ωB97X-D3(BJ) run on gaseous LaCl2(NHMe)⁻, doublet, anion of: dichloro(methylamido)lanthanum finished: Hirshfeld charge on the La atom = 0.22 e, Hirshfeld charge on each Cl atom = -0.43 e, Hirshfeld charge on the methylamido ligand = -0.36 e, Hirshfeld spin population on the La atom = 0.94, Hirshfeld spin population on each Cl atom = 0.01, Hirshfeld spin population on the methylamido ligand = 0.03
ωB97X-D3(BJ) run on gaseous LaCl3⁺, doublet, cation of: lanthanum trichloride finished: Hirshfeld charge on the La atom = 1.21 e, least positive Hirshfeld charge on one Cl atom = -0.20 e, most positive Hirshfeld charge on one Cl atom = -0.01 e, Hirshfeld spin population on the La atom = 0.00, lowest Hirshfeld spin population on one Cl atom = 0.00, highest Hirshfeld spin population on one Cl atom = 0.50
ωB97X-D3(BJ) run on gaseous La(OH)3⁺, doublet, cation of: trihydroxolanthanum finished: Hirshfeld charge on the La atom = 1.37 e, least positive Hirshfeld charge on one hydroxo ligand = -0.25 e, most positive Hirshfeld charge on one hydroxo ligand = -0.06 e, Hirshfeld spin population on the La atom = -0.02, lowest Hirshfeld spin population on one hydroxo ligand = 0.00, highest Hirshfeld spin population on one hydroxo ligand = 0.51
ωB97X-D3(BJ) run on gaseous LaCp⁺, doublet, cation of: (cyclopentadienyl)lanthanum finished: Hirshfeld charge on the La atom = 1.05 e, Hirshfeld charge on the cyclopentadienyl ligand = -0.05 e, Hirshfeld spin population on the La atom = 0.86, Hirshfeld spin population on the cyclopentadienyl ligand = 0.13
ωB97X-D3(BJ) run on gaseous LaHCl2⁻, doublet, anion of: dichlorohydridolanthanum finished: Hirshfeld charge on the La atom = 0.16 e, Hirshfeld charge on the H atom = -0.31 e, Hirshfeld charge on each Cl atom = -0.42 e, Hirshfeld spin population on the La atom = 0.96, Hirshfeld spin population on the H atom = 0.01, Hirshfeld spin population on each Cl atom = 0.01